When cleavage of the Ge-Ge linkage in the Ge cluster model GeH2(OH)-GeH3 by aqueous F⁻ together with NH4⁺ (with 3 extra water molecules treated explicitly, 1 mol L⁻¹ preassembled etchant, via an associative pathway) is calculated with ωB97M-V/SMD//B3LYP-D4 (remark: this method missed its lab check; no saddle was found, so a constrained structure stands in for it), the TS1 electronic energy relative to the free reactants (Ge-F bond forms) is -6.6 kJ/mol.

When hydrolysis of the In–P bond in the InP cluster model In(OH)2(H2O)-PH2 by H2O in aqueous solution (etchant at 1 mol/L, no additional explicit waters, hydrolysis path) is calculated with ωB97M-V/SMD//B3LYP-D4 (remark: this method missed its lab check; includes the metal's uptake of water; the metal may hold too few waters), the electronic energy of the first transition state relative to the separated reactants (2 H transfers) is 85.6 kJ/mol, the electronic energy of the intermediate relative to the separated reactants (with the bond whole and no new group other than water on the metal) is 16.5 kJ/mol and the E_el(TS2, In–P cleavage) − E_el(separated reactants) is 32.1 kJ/mol.